r²SCAN ΔSCF on r²SCAN+rVV10 geometries gives a Cl atom (bonded to Ta; Cl-Ta 2.37 Å) of intact adsorbed TaCl5 on bare Al(111) surface (coverage 0.91 per nm²) (remark: not checked against measurements) an initial-state part of the Cl 2p3/2 shift (relative to Cl bonded to Ta in gaseous TaCl5, a mean over 5 such atoms, after adding the adsorbate-free surface's work function) of -2.41 eV.